Calculations on antimony at the germanium position in Au3Cu2Ge in #123 (sublattice concentration 1/4) with PBEsol (remark: doubtful) yield a density of states within about 0.4 eV of the Fermi level of 0.341 states/eV per atom.

Calculations on aluminum at the magnesium position in spinel Mg2O4V (sublattice concentration 1/8) with HSEsol (remark: doubtful: the average over energy may be far from the value at the Fermi level itself, and can even change the other way) yield a density of states within about 0.4 eV of the Fermi level of 0.075 states/eV per atom and a spin polarisation near the Fermi level of 100 %.

Calculations on copper at the silver position in AgCRuY2 in #123 (sublattice concentration 1/6) with r2SCAN yield a density of states within about 0.4 eV of the Fermi level of 0.437 states/eV per atom.

With LDA, we obtain for nickel at the gold position in AuMg2Sn in #123 (sublattice concentration 1/8) (remark: doubtful) a density of states within about 0.4 eV of the Fermi level of 0.338 states/eV per atom.

With PBEsol, we obtain for Bi4OS3Te2 in #21 a density of states within about 0.4 eV of the Fermi level of 0.293 states/eV per atom.

With PBEsol, we obtain for a neutral missing nitrogen atom (site 1 of 4) in N7Nb3Ti4 in #12 (42-atom host supercell) a density of states within about 0.4 eV of the Fermi level of 0.417 states/eV per atom.

Calculations on the neutral bismuth self-interstitial in Bi2Ge3S6 in #160 (33-atom host supercell) with LDA yield a density of states within about 0.4 eV of the Fermi level of 0.175 states/eV per atom.

With r2SCAN+rVV10, we obtain for Y5Ge3 in Fmmm a density of states within about 0.4 eV of the Fermi level of 0.879 states/eV per atom.